chlorine at the [1-10] tilt Σ11 (113) symmetric coincidence-site-lattice grain boundary in FCC Ag, one segregated atom for every 0.70 nm² of boundary by r²SCAN (remark: this method missed its lab check) -> impurity segregation energy from substitutional solution in bulk silver, energetically most favourable site (negative if bound) -0.20 eV